formula  space group  system  functional  remark  result
diamond cubic Si  Fd-3m  Zn on Si's site, neutral, 2 unpaired electrons  DFT (r2SCAN)  rough, as its electronic state depends on the k-points  off-center displacement of Zn 0.06 angstrom
monoclinic HfO2  P21/c  Ta_Hf, in the q = +1 charge state  hybrid DFT (HSE06)  -  minimum tantalum–oxygen separation r_min 1.94 angstrom; Ta–O stretching force constant for the nearest O atom 11.0 eV/Å²; separation of tantalum from its 2nd nearest neighbouring oxygen atom 1.97 angstrom; Ta–O stretching force constant for the 2nd nearest O atom 7.9 eV/Å²; Ta–O distance (3rd to 5th nearest O atoms) 2.06 angstrom; spring constant for stretching between tantalum and the 3rd to 5th closest oxygen atoms 5.1 eV/Å²
perovskite SrTiO3 with 4 La for Sr and 4 Sc for Ti in 8 formula units  -  one quasi-random cell, stress-free, space group P1  DD-PBE0 on r²SCAN+rVV10 geometries  not checked against measurements  theoretical E_gap 4.2 eV
Ge–H bond-breaking reaction between HF and the GeH(GeH3)2–H cluster model of Ge in water  -  4 additional explicit water molecules, 1 M etchant, direct pathway without adduct formation  ωB97M-V/SMD//B3LYP-D4  this method missed its lab check; ωB97M-V's barriers for Ge and SiGe are far above those from measured etch rates  gas-phase electronic contribution to ΔG‡ at 25 °C 113.5 kJ/mol; implicit-solvent correction to the activation free energy at 25 °C -23.4 kJ/mol; ZPE contribution to ΔG‡ at 25 °C -3.0 kJ/mol; thermal enthalpy contribution to ΔG‡ at 25 °C 0.2 kJ/mol; ΔG‡ − ΔH‡ at 25 °C (entropic term, −TΔS‡) 55.5 kJ/mol